DFT results

Compound & System & Method & Remark & Result \\
\hline
otherwise H-covered Si(110) & reaction AsH3(g) → AsH2* + H* (dissociative adsorption; AsH2 goes to the Si atom and H to the Ge atom) at two bonded surface atoms (bare Si and bare Ge), 1.25 nm² cell & HSE06-D3(BJ)//r2SCAN+rVV10 with a CCSD(T) cluster correction & r2SCAN+rVV10 missed its lab check on barriers & activation energy with respect to the adsorbed reactant 0.73 eV; relative energy of the transition state (zero = separated reactants) -0.10 eV; reverse activation barrier Ea(rev) 2.12 eV \\
TiN(111):F (one F in each N site of the next layer to grow) & reaction F* + SiMe3(NMe2) → NMe2* + SiMe3F (SiMe3(NMe2) = (dimethylamino)trimethylsilane), lateral cell area: 0.93 nm² & r2SCAN+rVV10 & this method missed its lab check on barriers; a higher saddle may lie on the way; a structure isn't fully relaxed & energy barrier with respect to the adsorbed state 2.80 eV; ΔETS (vs. separated reactants) 2.29 eV \\
(-111) facet of monoclinic HfO2 bearing 2.3 terminal and 2.3 bridging hydroxyl (OH) groups per square nanometer & reaction O-H* + MoO2Cl2 → O-MoO2Cl* + HCl, lateral cell area: 1.31 nm² & ωB97M-V//r2SCAN+rVV10 & r2SCAN+rVV10 missed its lab check on barriers; a lower path may exist & energy barrier with respect to the adsorbed state 0.68 eV; ΔETS (vs. separated reactants) -1.73 eV \\
α-cristobalite SiO2(101) with 4.9 Q3 silanols (single Si-OH) per nm² & reaction O-Hf(OEt)3* → O-Hf(OH)(OEt)2* + CH2=CH2 (alkene elimination; following O-H* + Hf(OEt)4 → O-Hf(OEt)3* + EtOH; the grafted Hf is bonded to one O and one OH of the surface), 1.63 nm² slab cell & ωB97M-V//r2SCAN+rVV10 & not checked against measurements & activation barrier from an intermediate 2.49 eV; reverse reaction barrier relative to the adsorbed product state 1.47 eV \\
hydroxylated m-ZrO2(-111) with 4.5 bridging OH groups per nm² & reaction O-Zr(NEtMe)3* + H2O → O-Zr(NEtMe)2(OH)* + HNEtMe (co-reactant's ligand exchange; following O-H* + Zr(NEtMe)4 → O-Zr(NEtMe)3* + HNEtMe; the grafted Zr is bonded to two O of the surface), 1.33 nm² slab cell & HSE06-D3(BJ)//r2SCAN+rVV10 & r2SCAN+rVV10 missed its lab check on barriers; the barrier may be largely the molecule's release from another site & activation energy with respect to the adsorbed reactant 1.05 eV; relative energy of the transition state (zero = separated reactants) -0.07 eV; reverse reaction barrier relative to the adsorbed product state 0.68 eV \\
0.25 ML O(hcp)/Ru(0001) in the (2×2) phase & reaction Ru(EtCp)2 → C14H17Ru* + H* (by C-H scission, with the H going to the surface's O; Ru(EtCp)2 = bis(ethylcyclopentadienyl)ruthenium), lateral cell area: 1.01 nm² & optB88-vdW//r2SCAN+rVV10 & r2SCAN+rVV10 missed its lab check on barriers; a higher saddle may lie on the way; crowded by its periodic images; the saddle covers only part of the step & energy barrier with respect to the adsorbed state 0.69 eV \\
otherwise H-covered 4H-SiC(0001) with bilayer steps & reaction H2(g) + Cl* → H* + HCl(g) (exchange with a surface group; the two bonds swap partners) at a surface C atom at a step's edge, a neighbouring C bears H, 2.62 nm² cell & RPBE//r2SCAN+rVV10 & not checked against measurements; other bonds change too & activation energy with respect to the adsorbed reactant 2.39 eV; relative energy of the transition state (zero = separated reactants) 2.40 eV; reverse reaction barrier relative to the adsorbed product state 3.85 eV \\
otherwise bare GaN(10-10) & reaction H* + H* → H2(g) (recombinative desorption) at two bonded surface atoms (Ga-H and N-H), 1.32 nm² slab cell & ωB97M-V//r2SCAN+rVV10 & r2SCAN+rVV10 missed its lab check on barriers & Ea 2.68 eV; reverse reaction barrier relative to the adsorbed product state 0.84 eV \\
amorphous InGaZnO4 with 6.9×10¹⁴ OH/cm² & reaction Ru(tmm)(CO)3 → Ru(tmm)(CO)2* + CO (Ru(tmm)(CO)3 = tricarbonyl(trimethylenemethane)ruthenium), lateral cell area: 1.16 nm² & r2SCAN+rVV10 & this method missed its lab check on barriers; one patch of a glass that a learned potential made; the slab has a lower form & energy barrier with respect to the adsorbed state 1.49 eV; ΔETS (vs. separated reactants) 0.67 eV \\
clean cobalt (0001) surface & reaction HfCp(NMe2)3 → C11H22HfN3* + H* (by C-H scission; HfCp(NMe2)3 = (cyclopentadienyl)tris(dimethylamido)hafnium), lateral cell area: 0.84 nm² & r2SCAN+rVV10 & this method missed its lab check on barriers; crowded by its periodic images & energy barrier with respect to the adsorbed state 0.99 eV; ΔETS (vs. separated reactants) -1.07 eV \\
bare (100)-oriented MgO substrate & etch step PF3(g) → F (on 2 Mg) + PF2 (on 2 Mg and 1 O) (PF3 breaking its P-F bond), periodic slab with a lateral area of 1.41 nm² & RPBE//r2SCAN+rVV10 & not checked against measurements; the path starts from an adduct; the saddle covers only a later part of the step; the saddle may be that of another motion & activation energy relative to the start of the reaction path 0.78 eV; transition state energy ETS referenced to the free reactants 0.40 eV \\
otherwise H-terminated Si(001)-(2×1) & reaction GeCl4(g) → GeCl3* + Cl* (dissociative adsorption) at the two atoms of one dimer (bare Si and bare Si), 2.36 nm² slab cell & rev-vdW-DF2//r2SCAN+rVV10 & r2SCAN+rVV10 missed its lab check on barriers & activation energy with respect to the adsorbed reactant 0.17 eV; relative energy of the transition state (zero = separated reactants) -0.24 eV; reverse activation barrier Ea(rev) 2.91 eV; energetic span of the reaction path (largest rise from any state to a later one) 0.17 eV \\
β-Si3N4(0001) substrate with reactive-site densities of 6.0 NH2/nm² and 6.0 NH/nm² & reaction N-H* + N-SiH2(NHtBu)* → (N)2SiH2* + tBuNH2 (later ligand exchange; following N-H* + SiH2(NHtBu)2 → N-SiH2(NHtBu)* + tBuNH2; the grafted Si is bonded to one NH of the surface), 1.50 nm² slab cell & ωB97M-V//r2SCAN+rVV10 & r2SCAN+rVV10 missed its lab check on barriers & Ea 2.08 eV; reverse reaction barrier relative to the adsorbed product state 1.78 eV \\
bare Mo(110) & reaction Ta(NMe2)5 → Ta(NMe2)4* + NMe2* (Ta(NMe2)5 = pentakis(dimethylamido)tantalum), 1.12 nm² cell & rev-vdW-DF2//r2SCAN+rVV10 & r2SCAN+rVV10 missed its lab check on barriers; the adsorbed molecule has a nearly broken bond; the saddle covers only part of the step & energy barrier with respect to the adsorbed state 1.23 eV \\
amorphous Al2O3 with 7.2×10¹⁴ OH/cm² & reaction C3H9OSi* + H2O → C3H10OSi + OH* at a full inhibitor layer of (dimethylamino)trimethylsilane (bound by SiMe3(NMe2) + H* → SiC3H9* + C2H7N; 2.7 per nm²), lateral cell area: 1.11 nm² & HSE06-D3(BJ)//r2SCAN+rVV10 & r2SCAN+rVV10 missed its lab check on layers' densities and losses; a higher saddle may lie on the way; one patch of a glass that a learned potential made; other bonds change too; the slab has a lower form & energy barrier with respect to the adsorbed state 1.33 eV; ΔETS (vs. separated reactants) 0.58 eV \\
Cu2O(100) with 5.6 bridging OH per nm² (a model of copper's native oxide) & reaction Hf(OtBu)4 → Hf(OtBu)3* + OtBu* (with further changes of bonds; Hf(OtBu)4 = tetrakis(tert-butoxo)hafnium), 1.43 nm² cell & rev-vdW-DF2//r2SCAN+rVV10 & r2SCAN+rVV10 missed its lab check on barriers; crowded by its periodic images; includes a rearrangement of the surface & energy barrier with respect to the adsorbed state 0.68 eV \\
amorphous MoO3 slab with a surface OH density of 4.1 per nm², modeling the native oxide on molybdenum & reaction O-H* + MoO2Br2 → O-MoO2Br* + HBr, lateral cell area: 1.46 nm² & HSE06-D3(BJ)//r2SCAN+rVV10 & r2SCAN+rVV10 missed its lab check on barriers; from a constrained structure, not a true saddle; one patch of a glass that a learned potential made & energy barrier with respect to the adsorbed state 1.02 eV; ΔETS (vs. separated reactants) 0.18 eV \\
amorphous Si2N2O slab bearing NH2 (1.7 nm⁻²), OH (3.4 nm⁻²) and NH (3.4 nm⁻²) & reaction N-H* + SnCl4 → N-SnCl3* + HCl, lateral cell area: 1.18 nm² & optB88-vdW//r2SCAN+rVV10 & r2SCAN+rVV10 missed its lab check on barriers; a higher saddle may lie on the way; its edge-sharing tetrahedra may be unusually reactive; one patch of a glass that a learned potential made; the slab has a lower form & energy barrier with respect to the adsorbed state 0.86 eV; ΔETS (vs. separated reactants) -0.43 eV \\
bare (100) face of TiC & reaction SiMe3(NMe2) → C5H14NSi* + H* (by C-H scission; SiMe3(NMe2) = (dimethylamino)trimethylsilane), lateral cell area: 1.21 nm² & optB88-vdW//r2SCAN+rVV10 & r2SCAN+rVV10 missed its lab check on barriers & energy barrier with respect to the adsorbed state 1.12 eV; ΔETS (vs. separated reactants) 0.02 eV \\
otherwise clean Si0.75Ge0.25(001)-2×1, strained to the lattice of Si (−1.0%) & reaction H* + H* → H2(g) (recombinative desorption) at the two atoms of one dimer (Ge-H and Ge-H), 2.36 nm² cell & rev-vdW-DF2//r2SCAN+rVV10 & r2SCAN+rVV10 missed its lab check on barriers; a higher saddle may lie on the way; one random arrangement of the alloy; other bonds change too; the surface rearranged as it relaxed & Ea 1.76 eV; reverse reaction barrier relative to the adsorbed product state 0.92 eV \\
hydroxylated anatase TiO2(001), with 4.7 terminal OH per nm² & reaction O-H* + (O)2TiCl2* → (O)3TiCl* + HCl (later ligand exchange; following O-H* + TiCl4 → O-TiCl3* + HCl and then O-H* + O-TiCl3* → (O)2TiCl2* + HCl; the grafted Ti is bonded to two O of the surface), 1.28 nm² cell & RPBE//r2SCAN+rVV10 & r2SCAN+rVV10 missed its lab check on barriers; may be largely strain & Ea 1.28 eV; reverse activation energy from an intermediate 0.32 eV \\
H-terminated Ge(001)-(2×1) under −3.0% in-plane strain & reaction H* + H* → H2(g) (recombinative desorption) at the two atoms of one dimer (Ge-H and Ge-H), 2.41 nm² slab cell & HSE06-D3(BJ)//r2SCAN+rVV10 with a ωB97M-V cluster correction & r2SCAN+rVV10 missed its lab check on barriers & Ea 2.51 eV; reverse reaction barrier relative to the adsorbed product state 1.13 eV \\